Simulation summary

formula; space group; system; theory; remark; result
CoNiSi2; P4/mmm; (110) surface, 11.8 Å film; r²SCAN+rVV10; -; D(E) averaged from about 0.2 eV below to about 0.2 eV above E_F 0.540 states/eV per atom
AlAs4GaIn2 (0 1 0); Cm, #8; 4.2 Å film; PBEsol; -; E_vac − E_VBM 5.27 eV
La2NiO6Sn (0 1 0); P2_1/c, #14; 11.6 Å film; CHGNet 0.3.0 (machine-learned potential); -; E_surf 0.78 J/m^2
AlAs3GaIn; Pmm2, #25; Hg_In, 1 in 4; PBEsol+D3(BJ); -; computed energy of the lowest unoccupied state relative to the highest occupied state 0.000 eV
Ge3S2Se6Sn; -; free-standing 2D crystal; HSE06; doubtful; E_vac − E_CBM 5.43 eV
Ru3IrO8; P2/m; -; revPBE; doubtful: it includes the strain energy of another functional's geometry; formation enthalpy -0.78 eV atom⁻¹
SnSO4; Pnma; sheet, 2 layers; HSE06@PBE; -; computed minimum direct band gap 5.045 eV
B-tantalum pentoxide (0 0 1); C2/c, #15; 13.4 Å film; SevenNet-l3i5 (machine-learned potential); -; E_surf 1.37 J/m^2
cesium dichloroiodide (10-10); R-3m, #166; 5.4 Å film; PBEsol; -; E_vac − E_VBM 5.80 eV
AgCo (11-20); P-6m2, #187; 5.3 Å film; optB88-vdW; doubtful: it includes the strain energy of another functional's geometry; E_surf 1.47 J/m^2
MoRe3S4Te4; R3m, #160; Sb_Mo, 1 in 4; r²SCAN; -; D(E) averaged from about 0.4 eV below to about 0.4 eV above E_F 0.265 states/eV per atom
OPtSe; P3m1, #156; -; rVV10; -; second-order elastic constant C44 33.69 GPa